Within LAK on r2SCAN geometries, a Ga atom (bonded to 4 O; 3.15 Å from the defect) at an O vacancy (charge +2; the missing O was bonded to 1 In and 2 Zn; nearest metals Zn at 2.2 Å, In at 2.4 Å, Zn at 3.0 Å, Ga at 3.1 Å and Ga at 3.2 Å) in amorphous InGaZnO4 with a low mass density of 5.24 g cm⁻³ (remark: such values missed their lab check; a learned potential made the glass) is found to have a C_Q(⁷¹Ga) of -17.8 MHz.